{"compound": "alpha-SrSiO3", "space_group": "C2/c", "system": "Ag substituting for Sr (site 2 of 2), 1 in 6", "method": "HSE06", "computed widest band gap in the vicinity of the Fermi level [eV]": 3.640, "computed energy of the lowest unoccupied state relative to the highest occupied state [eV]": 2.217, "net μ_spin per cell [Bohr magnetons]": 1, "maximum spin magnetic moment on a single atom [Bohr magnetons]": 0.553}
{"compound": "BaSrCuO3", "space_group": "C2/c", "method": "MACE-MPA-0 (machine-learned potential)", "formation enthalpy [eV/atom]": -2.1}
{"compound": "CdHg2SeTe2", "space_group": "#119", "system": "Bi dopant on a Te site (Bi_Te), 1 out of 10", "method": "GGA-PBEsol", "remark": "doubtful", "net μ_spin per cell [Bohr magnetons]": 0.455, "maximum spin magnetic moment on a single atom [Bohr magnetons]": 0.072}
{"compound": "ZrTiSi2O8", "space_group": "Cm", "system": "Nb substituting for Ti, 1 in 4", "method": "r2SCANh", "computed widest band gap in the vicinity of the Fermi level [eV]": 3.925, "computed energy of the lowest unoccupied state relative to the highest occupied state [eV]": 0.000, "net μ_spin per cell [Bohr magnetons]": 1, "maximum spin magnetic moment on a single atom [Bohr magnetons]": 0.326}
{"compound": "TaWReS6", "space_group": "#8", "method": "vdW-DF2", "formation enthalpy [eV/atom]": -0.9}
{"compound": "SrPt2GaGe", "space_group": "P4/nmm", "system": "(100) surface, 8.6 Å film", "method": "r²SCAN", "mean density of states in a window of roughly ±0.2 eV centred on EF [states/eV per atom]": 0.525}
{"compound": "In5Ga3As8", "space_group": "#146", "system": "Al dopant on a Ga site (Al_Ga), 1 out of 6", "method": "HSE06", "remark": "doubtful: it includes the strain energy of another functional's geometry", "substitutional energy [eV]": -0.3}
{"compound": "LiTiIrSi", "space_group": "F-43m", "system": "Mg substituting for Li, 1 in 16", "method": "r²SCAN", "lattice constant a [Å]": 5.966, "average nearest-neighbor distance at the 8-coordinate dopant site [Å]": 2.641, "relative change in mean atomic volume [%]": 0.526}